Computed values

ZnIn<sub>2</sub>SnO<sub>6</sub> (R3); r²SCANh; cell volume per atom 11.9 Å3/atom
BaMn2O(AsO4)2 (C2); r²SCAN+U (remark: the magnetic order is undecided); max. atomic moment 3.23 μ_B; magnetization 0.46 T; FM stabilisation energy against the most favourable competing order 0.0 meV per magnetic atom